Simulation summary

crystal	symmetry	case	method	smallest gallium–nitrogen separation at maximum stress between atoms that were neighbours at zero strain [Å]	max. Ga-N interatomic distance at max. stress (zero-strain neighbor list) [Å]	smallest gallium–silicon separation at maximum stress between atoms that were neighbours at zero strain [Å]	max. Ga-Si interatomic distance at max. stress (zero-strain neighbor list) [Å]
GaN	P63mc	ordered alloy with Si on 1 of 8 N sites, wurtzite structure, neutral Ga8N7Si cell of symmetry P3m1, in tension along [0001], other stresses relaxed	r2SCAN	1.98	2.39	2.29	2.35